{"compound": "Sc3Pd12Al", "space_group": "P4/mmm", "method": "DFT-r2SCAN", "3d-projected local density of states at the Fermi level per eV per scandium atom": 0.38, "4d-projected local density of states at the Fermi level per eV per palladium atom": 0.56, "3p-projected local density of states at the Fermi level per eV per aluminum atom": 0.18}
{"compound": "tetragonal Ge2LaMnRu", "space_group": "#119", "method": "DFT-r2SCAN", "5d-projected local density of states at the Fermi level per eV per lanthanum atom": 0.43, "4f-projected local density of states at the Fermi level per eV per lanthanum atom": 0.051, "3d-projected local density of states at the Fermi level per eV per manganese atom": 0.24, "4d-projected local density of states at the Fermi level per eV per ruthenium atom": 0.47, "4s-projected local density of states at the Fermi level per eV per germanium atom": 0.022, "4p-projected local density of states at the Fermi level per eV per germanium atom": 0.14}
{"compound": "tetragonal InSc8", "space_group": "#139", "method": "DFT-r2SCAN", "3d-projected local density of states at the Fermi level per eV per scandium atom": 1.03, "5s-projected local density of states at the Fermi level per eV per indium atom": 0.007, "5p-projected local density of states at the Fermi level per eV per indium atom": 0.20}
{"compound": "monoclinic FrPtTl", "space_group": "#12", "method": "DFT-r2SCAN", "5d-projected local density of states at the Fermi level per eV per platinum atom": 0.29, "6s-projected local density of states at the Fermi level per eV per thallium atom": 0.10, "6p-projected local density of states at the Fermi level per eV per thallium atom": 0.72}
{"compound": "orthorhombic Al5Rh3", "space_group": "#65", "method": "DFT-r2SCAN", "4d-projected local density of states at the Fermi level per eV per rhodium atom": 0.45, "3p-projected local density of states at the Fermi level per eV per aluminum atom": 0.23}
{"compound": "monoclinic AlMn5", "space_group": "#12", "method": "DFT-r2SCAN", "3d-projected local density of states at the Fermi level per eV per manganese atom": 0.46, "3p-projected local density of states at the Fermi level per eV per aluminum atom": 0.20}
{"compound": "tetragonal AlIn2Y3", "space_group": "#123", "method": "DFT-r2SCAN", "4d-projected local density of states at the Fermi level per eV per yttrium atom": 0.57, "5s-projected local density of states at the Fermi level per eV per indium atom": 0.052, "5p-projected local density of states at the Fermi level per eV per indium atom": 0.16, "3p-projected local density of states at the Fermi level per eV per aluminum atom": 0.18}
{"compound": "ThFe2SiC", "space_group": "Cmcm", "method": "DFT-r2SCAN", "6d-projected local density of states at the Fermi level per eV per thorium atom": 0.11, "5f-projected local density of states at the Fermi level per eV per thorium atom": 0.053, "3d-projected local density of states at the Fermi level per eV per iron atom": 0.20, "3p-projected local density of states at the Fermi level per eV per silicon atom": 0.039, "2p-projected local density of states at the Fermi level per eV per carbon atom": 0.050}
{"compound": "orthorhombic Cu4Ge4Y3", "space_group": "#71", "method": "DFT-r2SCAN", "4d-projected local density of states at the Fermi level per eV per yttrium atom": 0.71, "3d-projected local density of states at the Fermi level per eV per copper atom": 0.11, "4s-projected local density of states at the Fermi level per eV per germanium atom": 0.014, "4p-projected local density of states at the Fermi level per eV per germanium atom": 0.30}
{"compound": "tetragonal Ag12CuIn3", "space_group": "#123", "method": "DFT-r2SCAN", "3d-projected local density of states at the Fermi level per eV per copper atom": 0.076, "4d-projected local density of states at the Fermi level per eV per silver atom": 0.043, "5s-projected local density of states at the Fermi level per eV per indium atom": 0.10, "5p-projected local density of states at the Fermi level per eV per indium atom": 0.52}
{"compound": "rhombohedral Al8LaSc3", "space_group": "#160", "method": "DFT-r2SCAN", "5d-projected local density of states at the Fermi level per eV per lanthanum atom": 0.90, "4f-projected local density of states at the Fermi level per eV per lanthanum atom": 0.073, "3d-projected local density of states at the Fermi level per eV per scandium atom": 1.03, "3p-projected local density of states at the Fermi level per eV per aluminum atom": 0.27}
{"compound": "orthorhombic Pd5Sc6Si", "space_group": "#65", "method": "DFT-r2SCAN", "3d-projected local density of states at the Fermi level per eV per scandium atom": 0.66, "4d-projected local density of states at the Fermi level per eV per palladium atom": 0.22, "3p-projected local density of states at the Fermi level per eV per silicon atom": 0.45}
{"compound": "rhombohedral AlAu4Cu2Sn", "space_group": "#166", "method": "DFT-r2SCAN", "3d-projected local density of states at the Fermi level per eV per copper atom": 0.086, "5d-projected local density of states at the Fermi level per eV per gold atom": 0.072, "3p-projected local density of states at the Fermi level per eV per aluminum atom": 0.29, "5s-projected local density of states at the Fermi level per eV per tin atom": 0.13, "5p-projected local density of states at the Fermi level per eV per tin atom": 0.39}
{"compound": "monoclinic CrNi6Zn3", "space_group": "#11", "method": "DFT-r2SCAN", "3d-projected local density of states at the Fermi level per eV per chromium atom": 1.16, "3d-projected local density of states at the Fermi level per eV per nickel atom": 0.95, "3d-projected local density of states at the Fermi level per eV per zinc atom": 0.011}
{"compound": "orthorhombic AlB4Hf3", "space_group": "#47", "method": "DFT-r2SCAN", "5d-projected local density of states at the Fermi level per eV per hafnium atom": 0.45, "3p-projected local density of states at the Fermi level per eV per aluminum atom": 0.17, "2p-projected local density of states at the Fermi level per eV per boron atom": 0.092}
{"compound": "trigonal As2C2Nb3Ta", "space_group": "#156", "method": "DFT-r2SCAN", "5d-projected local density of states at the Fermi level per eV per tantalum atom": 0.43, "4d-projected local density of states at the Fermi level per eV per niobium atom": 0.54, "2p-projected local density of states at the Fermi level per eV per carbon atom": 0.077, "4s-projected local density of states at the Fermi level per eV per arsenic atom": 0.015, "4p-projected local density of states at the Fermi level per eV per arsenic atom": 0.15}
{"compound": "Ba6Sr2Ag", "space_group": "P-6m2", "method": "DFT-r2SCAN", "5d-projected local density of states at the Fermi level per eV per barium atom": 0.73, "4d-projected local density of states at the Fermi level per eV per strontium atom": 0.65, "4d-projected local density of states at the Fermi level per eV per silver atom": 0.012}
{"compound": "MgFe2Al9", "space_group": "P6/mmm", "method": "DFT-r2SCAN", "3d-projected local density of states at the Fermi level per eV per iron atom": 0.63, "3p-projected local density of states at the Fermi level per eV per aluminum atom": 0.15}
{"compound": "tetragonal Al3GeLa2Pt4", "space_group": "#115", "method": "DFT-r2SCAN", "5d-projected local density of states at the Fermi level per eV per lanthanum atom": 0.75, "4f-projected local density of states at the Fermi level per eV per lanthanum atom": 0.080, "5d-projected local density of states at the Fermi level per eV per platinum atom": 0.27, "3p-projected local density of states at the Fermi level per eV per aluminum atom": 0.52, "4s-projected local density of states at the Fermi level per eV per germanium atom": 0.020, "4p-projected local density of states at the Fermi level per eV per germanium atom": 0.25}
{"compound": "Y3Ni3Cu", "space_group": "Cmcm", "method": "DFT-r2SCAN", "4d-projected local density of states at the Fermi level per eV per yttrium atom": 0.76, "3d-projected local density of states at the Fermi level per eV per nickel atom": 0.32, "3d-projected local density of states at the Fermi level per eV per copper atom": 0.10}
{"compound": "tetragonal Al2MnRh3", "space_group": "#123", "method": "DFT-r2SCAN", "3d-projected local density of states at the Fermi level per eV per manganese atom": 0.16, "4d-projected local density of states at the Fermi level per eV per rhodium atom": 0.31, "3p-projected local density of states at the Fermi level per eV per aluminum atom": 0.098}
{"compound": "monoclinic AgGaSe4Zn2", "space_group": "#6", "method": "DFT-r2SCAN", "4d-projected local density of states at the Fermi level per eV per silver atom": 0.006, "3d-projected local density of states at the Fermi level per eV per zinc atom": 0.00, "4s-projected local density of states at the Fermi level per eV per gallium atom": 0.00, "4p-projected local density of states at the Fermi level per eV per gallium atom": 0.00, "4p-projected local density of states at the Fermi level per eV per selenium atom": 0.006}
{"compound": "monoclinic Ir2Mg8Zn", "space_group": "#12", "method": "DFT-r2SCAN", "5d-projected local density of states at the Fermi level per eV per iridium atom": 0.21, "3d-projected local density of states at the Fermi level per eV per zinc atom": 0.003}
{"compound": "orthorhombic Ga5La2Pd5", "space_group": "#47", "method": "DFT-r2SCAN", "5d-projected local density of states at the Fermi level per eV per lanthanum atom": 0.79, "4f-projected local density of states at the Fermi level per eV per lanthanum atom": 0.087, "4d-projected local density of states at the Fermi level per eV per palladium atom": 0.27, "4s-projected local density of states at the Fermi level per eV per gallium atom": 0.044, "4p-projected local density of states at the Fermi level per eV per gallium atom": 0.49}
{"compound": "monoclinic C3In3Nb2Ti4", "space_group": "#15", "method": "DFT-r2SCAN", "3d-projected local density of states at the Fermi level per eV per titanium atom": 0.76, "4d-projected local density of states at the Fermi level per eV per niobium atom": 0.73, "5s-projected local density of states at the Fermi level per eV per indium atom": 0.014, "5p-projected local density of states at the Fermi level per eV per indium atom": 0.11, "2p-projected local density of states at the Fermi level per eV per carbon atom": 0.031}
{"compound": "rhombohedral FePt4", "space_group": "#166", "method": "DFT-r2SCAN", "3d-projected local density of states at the Fermi level per eV per iron atom": 0.61, "5d-projected local density of states at the Fermi level per eV per platinum atom": 0.93}
{"compound": "TaVCr", "space_group": "Imma", "method": "DFT-r2SCAN", "5d-projected local density of states at the Fermi level per eV per tantalum atom": 0.22, "3d-projected local density of states at the Fermi level per eV per vanadium atom": 0.49, "3d-projected local density of states at the Fermi level per eV per chromium atom": 0.49}
{"compound": "hexagonal Ba5Ga5Pb", "space_group": "#187", "method": "DFT-r2SCAN", "5d-projected local density of states at the Fermi level per eV per barium atom": 0.29, "4s-projected local density of states at the Fermi level per eV per gallium atom": 0.020, "4p-projected local density of states at the Fermi level per eV per gallium atom": 0.35, "6s-projected local density of states at the Fermi level per eV per lead atom": 0.003, "6p-projected local density of states at the Fermi level per eV per lead atom": 0.32}
{"compound": "ZrTiAsP", "space_group": "P63mc", "method": "DFT-r2SCAN", "4d-projected local density of states at the Fermi level per eV per zirconium atom": 0.44, "3d-projected local density of states at the Fermi level per eV per titanium atom": 0.70, "4s-projected local density of states at the Fermi level per eV per arsenic atom": 0.005, "4p-projected local density of states at the Fermi level per eV per arsenic atom": 0.042, "3p-projected local density of states at the Fermi level per eV per phosphorus atom": 0.029}
{"compound": "InZrS2", "space_group": "P3m1", "method": "r2SCAN+rVV10", "5s-projected local density of states at the Fermi level per eV per indium atom": 0.10, "5p-projected local density of states at the Fermi level per eV per indium atom": 0.61, "4d-projected local density of states at the Fermi level per eV per zirconium atom": 0.84, "3p-projected local density of states at the Fermi level per eV per sulfur atom": 0.11}
{"compound": "CaYCuSi3", "space_group": "Fmmm", "method": "DFT-r2SCAN", "3d-projected local density of states at the Fermi level per eV per calcium atom": 0.51, "4d-projected local density of states at the Fermi level per eV per yttrium atom": 0.86, "3d-projected local density of states at the Fermi level per eV per copper atom": 0.073, "3p-projected local density of states at the Fermi level per eV per silicon atom": 0.17}
{"compound": "BaPtGa", "space_group": "P213", "method": "DFT-r2SCAN", "5d-projected local density of states at the Fermi level per eV per barium atom": 0.59, "5d-projected local density of states at the Fermi level per eV per platinum atom": 0.24, "4s-projected local density of states at the Fermi level per eV per gallium atom": 0.049, "4p-projected local density of states at the Fermi level per eV per gallium atom": 0.78}